| Crystal | Space group | Theory | Result |
|---|---|---|---|
| Tl2NbSCl5 | I4mm, tetragonal | r2SCAN+rVV10 | mean net atomic charge of Tl from Bader analysis 0.79 e; mean net atomic charge of Nb from Bader analysis 2.28 e; mean net atomic charge of S from Bader analysis -0.73 e; mean net atomic charge of Cl from Bader analysis -0.63 e |
| Ra2ThTiO6 | Fm-3m, cubic | r2SCAN meta-GGA | mean net atomic charge of Ra from Bader analysis 1.61 e; mean net atomic charge of Th from Bader analysis 2.64 e; mean net atomic charge of Ti from Bader analysis 2.36 e; mean net atomic charge of O from Bader analysis -1.37 e |
| Y3RuO6 | R-3 | r2SCAN meta-GGA | mean net atomic charge of Y from Bader analysis 2.20 e; mean net atomic charge of Ru from Bader analysis 1.42 e; mean net atomic charge of O from Bader analysis -1.34 e |
| Mn5Pd6Au | Immm, orthorhombic | r2SCAN meta-GGA | mean net atomic charge of Mn from Bader analysis 0.84 e; mean net atomic charge of Pd from Bader analysis -0.61 e; mean net atomic charge of Au from Bader analysis -0.53 e |
| C17H14N2O | P-1, triclinic | r2SCAN+rVV10 | mean net atomic charge of C from Bader analysis 0.15 e; mean net atomic charge of H from Bader analysis 0.10 e; mean net atomic charge of O from Bader analysis -1.25 e; mean net atomic charge of N from Bader analysis -1.29 e |
| HgAtF | P-1 | r2SCAN+rVV10 | mean net atomic charge of Hg from Bader analysis 0.80 e; mean net atomic charge of At from Bader analysis -0.09 e; mean net atomic charge of F from Bader analysis -0.71 e |
| LiLuW2O8 | P2/c, monoclinic | r2SCAN meta-GGA | mean net atomic charge of Li from Bader analysis 0.92 e; mean net atomic charge of Lu from Bader analysis 2.30 e; mean net atomic charge of W from Bader analysis 3.10 e; mean net atomic charge of O from Bader analysis -1.18 e |
| TlAcF4 | I41/amd | r2SCAN meta-GGA | mean net atomic charge of Tl from Bader analysis 0.88 e; mean net atomic charge of Ac from Bader analysis 2.49 e; mean net atomic charge of F from Bader analysis -0.84 e |